Computed values

[DFT-r2SCAN] zinc blende Al0.67Sc0.33N with Zn on 2.08% of the cation sites and O on 2.08% of the anion sites, stress-free, one quasi-random Al31Sc16ZnN47O cell (remark: not checked against measurements): lattice constant a = 4.540 Å
[DFT-PBEsol] single Ru atom adsorbed on a pseudomorphic Cu bilayer on Pt(111) (remark: the adatom is metastable, as it's lower once it enters or rearranges the surface; the adatom is partly embedded, or the surface buckles under it; functionals disagree on its spin; the added element's arrangement is assumed): distance to the nearest Cu atom (at its lowest site) = 2.32 Å, height above the clean surface's outermost atom (at its lowest site) = 0.11 Å, Bader charge (at its lowest site) = -0.15 e, magnitude of its Hirshfeld spin moment (at its lowest site) = 0.81 μB
[HSE06 on r²SCAN geometries] amorphous In-Ga-Zn oxide (In:Ga:Zn = 3:1:1), H atom (of a hydroxyl; nearest O at 0.994 and 1.65 Å; its O has In at 2.18 Å (which has 6 O), In at 2.21 Å (6 O), In at 2.44 Å (6 O)) at interstitial H (charge +1; as a hydroxyl; nearest metals Zn at 2.2 Å, In at 2.4 Å, In at 2.6 Å, Ga at 2.6 Å and In at 2.9 Å) (remark: such values missed their lab check, which had only other elements; a learned potential made the glass): quadrupole coupling C_Q of ²H = 0.200 MHz, field-gradient asymmetry η = 0.12
[HSE06-D3(BJ)//r²SCAN+rVV10 with a ωB97M-V cluster correction] Si0.5Ge0.5(100)-(2×1), with one H on each dimer atom, etch step (*GeH)(*Si)2SiH + Cl2(g) → (*Si)2SiHCl + *GeHCl (Cl2 breaking the Si-Ge dimer bond), at the Si that starts bonded to H at 1.49, Si at 2.35, Si at 2.36 and Ge at 2.46 Å, whose 2.46 Å bond breaks, 1.22 nm² cell (remark: r2SCAN+rVV10 missed its lab check on barriers; a lower path may exist; for an etchant aimed at that atom, though a free one may go elsewhere; one random arrangement of the alloy; the molecule's second half may instead land elsewhere or escape): reverse barrier = 4.00 eV
[r²SCAN with a full core hole] amorphous indium zinc oxide with an atomic In:Zn ratio of 2:1, O atom (neighbours Zn at 1.95 Å (which has 4 O), Zn at 2.02 Å (5 O), In at 2.18 Å (5 O), In at 2.44 Å (6 O)), pristine, quenched model 8, 1 eV broadening, energies calibrated against the measured ZnO peak (remark: not checked against measurements; a learned potential made the glass): peak cross-section of the O K-edge absorption (1st of 3 peaks) = 1.08 Mb, peak cross-section of the O K-edge absorption (2nd of 3 peaks) = 0.84 Mb, peak cross-section of the O K-edge absorption (3rd of 3 peaks) = 0.65 Mb
[LC-ωPBE-D3(BJ)/SMD//B3LYP-D4] the aqueous cleavage of the Si-N bond of SiH(OH)2-NHSiH3 (a cluster model of silicon nitride) by H2PO4⁻, 3 further explicit waters, etchant at 1 mol/L, associative path (remark: this method missed its lab check; the change with temperature is unreliable; ωB97M-V's Si-N barriers are far below those from measured etch rates): log10 of the Eyring rate per bond in s⁻¹ (80 °C, 1 mol/L of etchant) = 3.1, log10 of the Eyring rate per bond in s⁻¹ (160 °C, 1 mol/L of etchant) = 2.9
[BEEF-vdW + harmonic transition-state theory on rescaled rev-vdW-DF2 geometries and vibrations] outward migration of oxygen at the Si-terminated (112) face of tetragonal MoSi2, subsurface (up to 2.15 Å deep) → surface, most stable site of each, for the weakest-bound O at 9.7 atoms/nm² (8/cell), others still adsorbed (remark: not checked against measurements; the layer reconstructs the surface, and other reconstructions may be lower; a whole plane shifted sideways, so it may depend on the slab's size; metastable, as a structure with a displaced host atom lies over 1 eV lower): log10 of the rate constant in s⁻¹ (200 °C) = 9.5, log10 of the rate constant in s⁻¹ (300 °C) = 10.1, log10 of the rate constant in s⁻¹ (400 °C) = 10.5
[r²SCAN+rVV10] wurtzite Al0.86B0.14N(0001) film sandwiched between N-terminated TiN(111) electrodes under short-circuit conditions, monodomain film with 8 cation planes, chemically ordered with the minority cation in zigzag chains, lattice mismatch taken up by straining the rocksalt TiN (remark: the same calculation in HSE06 missed its lab check; an electrode reconstructed; an interface reacted): electron barrier (interface that the polarization points away from) = 3.61 eV, electron barrier (interface that the polarization points toward) = 3.59 eV, hole barrier (interface that the polarization points away from) = 1.52 eV, hole barrier (interface that the polarization points toward) = 1.55 eV
[BEEF-vdW on rev-vdW-DF2 geometries] clean wurtzite ZnO(10-10) slab, ordered monolayer of the carboxylic acid C12H24O3 (R-COOH → RCOO* + H*, R = 11-hydroxyundecyl, H* on a surface anion), molecules packed at 3.98 per nm², 2 to a cell (remark: this kind of calculation missed its lab check; such changes were mostly too negative): change in work function on coating (the step in the vacuum level, with no band bending) = -1.12 eV
[ωB97M-V/C-PCM//B3LYP-D4] Si-Ge bond breaking by HF(aq) in SiGe modeled as a Si(GeH3)(OH)2-GeH3 cluster, 1 M etchant, 6 more waters treated explicitly, associative channel (remark: this method missed its lab check): Gibbs energy of the product complex relative to the separated reactants (25 °C) = -91.8 kJ/mol
[DFT-r2SCAN] amorphous In-Ga-Zn-O (In:Ga:Zn = 1:1:4), O atom (bonded to 1 In, 1 Ga and 2 Zn; 2.47 Å from the defect) at an O vacancy holding one H (charge +1; as H on metal; the missing O was bonded to 2 Ga and 2 Zn; nearest metals Ga at 1.8 Å, Ga at 1.9 Å, Zn at 2.5 Å, Zn at 2.7 Å and Zn at 3.3 Å) (remark: such values missed their lab check; a learned potential made the glass; includes a lasting rearrangement of the glass): quadrupole coupling C_Q of ¹⁷O = -2.63 MHz, field-gradient asymmetry η = 0.83
[LAK on r²SCAN geometries] amorphous In-Ga-Zn-O (In:Ga:Zn = 1:4:1), O atom (bonded to 2 In, 1 Ga and 1 Zn; to 1 In, 1 Ga and 1 Zn without the defect; 3.81 Å from the defect) at an O vacancy holding one H (charge -1; as H on metal; the missing O was bonded to 1 In, 1 Ga and 1 Zn; nearest metals Zn at 2.2 Å, Ga at 2.2 Å, In at 2.5 Å, Ga at 2.8 Å and Zn at 3.1 Å) (remark: such values missed their lab check; a learned potential made the glass; it may ionize in a larger cell; metals trap two of the electrons, and in HSE06 such forms are almost never as stable as charge +1): quadrupole coupling C_Q of ¹⁷O = -4.00 MHz
[HISS + one-dimensional multiphonon theory with HSE06 coupling] beta-Si3N4 (space group P6_3/m), H interstitial defect next to a Si vacancy, spin magnetic moments of 1 and 0 μB in charge states 0 and -1, respectively (remark: from an extrapolated curve; near or past the s-wave limit, so it only shows fast capture; such values missed their lab check badly, and real capture can be far faster): direct multiphonon capture cross-section at 300 K (hole capture at charge -1) = 5.3e-14 cm²
[RPBE on rescaled r²SCAN geometries] cubic Au (space group Fm-3m), unsupported (111) film with a thickness of 1.19 nm, made, 5 layers of atoms, upper face decorated with ordered oxygen adatoms (6.8 nm⁻²), J ∥ [1-21], T = 300 K (remark: not checked against measurements; partly reconstructed from the ideal cut): ballistic conductance per width = 9.35 G₀/nm, ballistic conductance per cross-sectional area = 0.597 ×10¹⁵ S/m², ratio to the bulk's ballistic conductance per area = 0.715, ratio to the bulk's conductivity (at the same constant relaxation time) = 0.554, ratio to the clean film's ballistic conductance (along the same crystal direction) = 0.713
[DD-PBE0 on HSE06 geometries] A-type La2O3, substitutional N on the O site next to substitutional N on the O site, charge +2, spin 1, on the O site with 6 La at a mean 2.73 Å and the O site with 4 La at a mean 2.39 Å, about Cs symmetry, nucleus: La with 6 O at 2.31 to 2.86 Å and 1 N at 2.70 Å, 2.7 Å from the atom with the most spin, mean of 2 alike (remark: the isotropic part lacks core polarization): isotropic ¹³⁹La hyperfine coupling a = 33.9 MHz, axial ¹³⁹La hyperfine coupling b (A∥ = a + 2b) = 7.16 MHz
[DFT-HSE06] 4H-SiC, substitutional P on the C site next to substitutional Mg on the Si site, on the quasi-cubic site of C and the quasi-cubic site of Si, net spin 2 μB at charge +1 and 1 μB at charge 0 (remark: the spin is unsure; such barriers missed their lab check, and real ones can be far lower): Marcus capture barrier (hole capture at charge 0) = 0.00 eV
[DFT-r2SCAN] cubic GaAl3P4 (space group P-43m), As interstitial defect, ordered phase of the alloy (remark: the guest may have taken a host atom's site): distance from the As atom to its nearest neighbour, P (charge +4) = 2.37 Å
[rev-vdW-DF2] CH2CH2OH* on Ru(0001) bearing 3.1 pre-adsorbed N,N′-dimethylacetamidinate (Me-amd) ligands per nm², 1.59 nm² cell, Me-amd: N,N'-dimethylacetamidinate (remark: this method missed its lab check on clean surfaces): formation energy (against CH4(g), H2O(g) and H2(g)) = 2.29 eV
[DFT-r2SCAN] cubic ZnS (space group F-43m), [111] tensile deformation with full transverse and shear relaxation: shortest Zn-S distance (among the unstrained crystal's neighbours, at the highest stress) = 2.35 Å, longest Zn-S distance (among the unstrained crystal's neighbours, at the highest stress) = 2.62 Å
[DFT-r2SCAN] an extra Ti atom in amorphous Al3O3N, charge +4, mean over cells' lowest sites (remark: a learned potential made the glass): Bader charge of Ti = 2.22 e, net spin moment = 0.0 μB
[optB88-vdW//rev-vdW-DF2] Co(CO)4* dissociation to Co(CO)3* + CO* on Co-precovered CoAl(110) (Al/Co termination, 17.6 Co adatoms nm⁻²), periodic surface cell of 0.91 square nanometres (remark: the same calculation in rev-vdW-DF2 missed its lab check on clean surfaces' barriers; an adsorbed state may be short-lived; it may split as it lands): activation barrier from the adsorbed reactant = 0.36 eV
[r²SCAN+rVV10//rev-vdW-DF2] net reaction W(C6H6)2(gas) + 6 HCHO(gas) → W(solid) + 6 C2H2(gas) + 6 CO(gas) + 6 H2(gas) (remark: this method missed its lab check, putting depositions too far uphill): electronic reaction energy = 15.10 eV, reaction free energy with each gas at 1 bar (200 °C) = 5.74 eV, reaction free energy with each gas at 1 bar (300 °C) = 4.11 eV, reaction free energy with each gas at 1 bar (400 °C) = 2.46 eV
[RPBE//rev-vdW-DF2] MoBr4 adsorbed on Si-terminated Mo3Si(110) precovered with 7.4 Cl per nm², periodic surface cell of 1.35 square nanometres (remark: the same calculation in rev-vdW-DF2 missed its lab check on clean surfaces; the layer rearranges into a higher form than its reference, and a lower one may exist): adsorption energy (negative if bound) = 0.64 eV
[DFT-r2SCAN] tetragonal Mo5Si3 (space group I4/mcm), W5Si3 prototype, [001] tensile loading, all other stresses zero (remark: past the first instability in r2SCAN): shortest Mo-Mo distance (among the unstrained crystal's neighbours, at the highest stress) = 2.65 Å, longest Mo-Mo distance (among the unstrained crystal's neighbours, at the highest stress) = 3.64 Å, shortest Si-Si distance (among the unstrained crystal's neighbours, at the highest stress) = 3.36 Å, longest Si-Si distance (among the unstrained crystal's neighbours, at the highest stress) = 3.36 Å, shortest Mo-Si distance (among the unstrained crystal's neighbours, at the highest stress) = 2.38 Å, longest Mo-Si distance (among the unstrained crystal's neighbours, at the highest stress) = 3.63 Å
[LAK on r²SCAN geometries] amorphous In-Ga-Zn-O (In:Ga:Zn = 2:1:3), Zn atom (bonded to 4 O; 3.91 Å from the defect) at interstitial H (charge -1; as H on metal; nearest metals Zn at 1.6 Å, In at 1.9 Å, In at 3.1 Å, In at 3.3 Å and Zn at 3.5 Å) (remark: such values missed their lab check; a learned potential made the glass; usually not the lowest form at this charge): quadrupole coupling C_Q of ⁶⁷Zn = 22.5 MHz
[DFT-HSE06] wurtzite GaN, substitutional Si on the Ga site next to substitutional Cd on the Ga site, charge +1, spin 1/2, about C1 symmetry, nucleus: Ga with 4 N at 1.93 to 1.95 Å, 1.95 Å from the atom with the most spin, the higher in isotropic coupling's size of 2 such: quadrupole coupling eQVzz/h of ⁶⁹Ga = 14.1 MHz, field-gradient asymmetry η = 0.29, net spin on the atom (in its Voronoi cell) = -0.006 electrons, net s spin on the atom (in its PAW sphere) = -0.005 electrons, net p spin on the atom (in its PAW sphere) = -0.009 electrons, net d spin on the atom (in its PAW sphere) = 0.007 electrons
[DFT-HSE06] beta-Ga2O3 (space group C2/m), Si on O's site, on the 4i site with 3 Ga neighbours at a mean 1.87 Å (remark: an unsure finite-size correction; the host's gap may be too narrow): transition level above valence band (+6/+4) = 2.27 eV, transition level below conduction band (+6/+4) = 1.94 eV
[r²SCAN+rVV10] otherwise clean InAs(001)-β2(2×4), reaction AsH3(g) + Cl* → AsH2* + HCl(g) (exchange with a surface group; the molecule's H atom bonds to the surface group's Cl atom, and the rest of the molecule stays on the surface) at a surface In atom at the trench's edge, a neighbouring As bears H, 2.96 nm² cell: zero-point correction to the activation barrier (from the adsorbed state) = -0.11 eV, zero-point correction to the transition-state energy (relative to the separated reactants) = -0.07 eV, zero-point correction to the adsorption energy before reaction = 0.05 eV, zero-point correction to the reaction energy (from the separated reactants to the separated products) = -0.02 eV
[r²SCAN+rVV10] hydroxylated m-HfO2(001) (7.6 μ-OH per nm²), band of the bend of OH bonded to two Hf (the 3rd highest in wavenumber of 3 such; 3 modes per cell) at the reacting site before the step O-H* + MoO2Cl2 → O-MoO2Cl* + HCl, slab model with a cell area of 1.1 nm² (remark: such values missed their lab check in r2SCAN+rVV10; less sure, as it couples to atoms that were held): harmonic wavenumber (intensity-weighted mean) = 633 cm-1
[DFT-PBEsol] (110)-oriented silicon with hydrogen surface termination outside the reaction site, band of the umbrella of GeH3 bonded to Si (2 modes per cell) at the reacting site after the step Ge2H6(g) → GeH3* + GeH3* (at two top atoms that face each other across a trough (bare Si and bare Si)), slab model with a cell area of 1.3 nm² (remark: not checked against measurements; the product may have lower forms; rough, from few k-points): infrared intensity (per cell, summed over both in-plane directions) = 200 km/mol
[DFT-r2SCAN] CdTe (space group F-43m), in compression along [100], other stresses relaxed: true compressive stress (at 0.8% compressive strain) = 0.19 GPa, true compressive stress (at 2% compressive strain) = 0.45 GPa, true compressive stress (at 4% compressive strain) = 0.84 GPa, true compressive stress (at 6% compressive strain) = 1.18 GPa, true compressive stress (at 8% compressive strain) = 1.47 GPa, true compressive stress (at 10% compressive strain) = 1.71 GPa
[LAK on r²SCAN geometries] amorphous In-Ga-Zn-O (In:Ga:Zn = 1:2:1), O atom (bonded to 1 In and 2 Ga at 1.82 to 2.21 Å), defect-free, melt-quenched sample 6 (remark: such values missed their lab check; a learned potential made the glass): quadrupole coupling C_Q of ¹⁷O = 4.98 MHz